Simulation summary

Crystal; Functional; Shortest C–Al bond length between adsorbate and surface [Å]; Shortest N–Al bond length between adsorbate and surface [Å]; r(C–H) within the adsorbate [Å]; Intra-adsorbate C–C bond length [Å]; r(C–N) within the adsorbate [Å]
CH2CN on Al-terminated NiAl(100); rev-vdW-DF2; 2.08; 1.90; 1.10; 1.43; 1.36